Computed values

| Compound | Space group | Functional | Remark | E_form [eV atom⁻¹] |
|---|---|---|---|---|
| rhombohedral Bi₂Pb₃S₆ | R3̄m | rVV10 | - | -0.60 |
| tetragonal BeCdSe₂ | I4̄2d | r²SCAN | - | -0.82 |
| orthorhombic BiGaTe₃ | Cmc2₁ | r²SCAN+rVV10 | - | -0.29 |
| trigonal As₃Bi₃GaIn₅ | P3m1 | r²SCAN | - | -0.16 |
| monoclinic MgO₃Sn | C2/m | r²SCAN | - | -2.24 |
| cubic Cu₄InY | F4̄3m | r²SCAN-L | - | -0.28 |
| Tl2SeBr6 | I4/m | GGA-PBEsol | - | -0.62 |
| cubic CY₃Zn | Pm3̄m | r²SCAN | - | -0.38 |
| tetragonal BaIn₃Pt | I4mm | r²SCAN | - | -0.69 |
| orthorhombic Mg₃S₂Se | Cmcm | DFT-LDA | doubtful: it includes the strain energy of another functional's geometry | -1.47 |
| tetragonal Bi₃CuHf₂ | P4̄m2 | PET-OMat-S (machine-learned potential) | - | -0.01 |
| monoclinic IrSnTe | P2₁/c | SevenNet-0+D3(BJ) (machine-learned potential) | - | -0.42 |
| Pb4HgSe3Te2 | R3m | r²SCAN | - | -0.47 |
| monoclinic S₈TiWZr₂ | C2/m | r²SCAN | - | -1.39 |
| tetragonal Al₄Li₃SiSr₂ | P4̄m2 | r²SCAN+rVV10 | doubtful: it includes the strain energy of another functional's geometry | -0.15 |
| GaSi2HS | P3m1 | rev-vdW-DF2 | - | -0.24 |
| MgGa2Se4 | R-3m | rVV10 | - | -0.75 |
| RuRh3 | P4/mmm | r²SCAN | - | 0.02 |
| Zr4AlC2P | P-6m2 | HSE | - | -1.02 |
| hexagonal CSbTi₂ | P6₃/mmc | LAK | doubtful: it includes the strain energy of another functional's geometry | -0.65 |
| Y2Tl2Te3S | Cm | DFT-LDA | doubtful: it includes the strain energy of another functional's geometry | -1.16 |
| L21 Fe₂GaTa | - | MACE-MPA-0 (machine-learned potential) | - | -0.27 |
| tetragonal AuBaIn₃ | I4mm | DFT-LDA | - | -0.56 |
| rhombohedral Al₅GaN₅P | R3 | PET-OMAD-S (machine-learned potential) | - | -1.04 |